DFT results

Crystal & Space group & System & Theory & Result \\
\hline
Ti$_3$C & #187 & - & GGA-PBEsol & compression modulus 137 GPa \\
HfNH & #62 & C replacing N (CN) & r2SCAN, against HSE06's band edges & position of the defect's donor level below E$_{CBM}$ 0.32 eV; acceptor transition level relative to the valence band maximum 1.55 eV; distance of the deepest charge transition level from the closer band edge 0.32 eV \\
ZnGaSbTe & #25 & - & r2SCAN+rVV10 & static dielectric constant for point-charge screening 13.0 \\
Ti18Ta2O41 & C2 & - & r2SCAN+U & D$_{calc}$ 4.50 g/cm3; decomposition energy ΔE$_d$ (compound minus competing phases) 34 meV per atom \\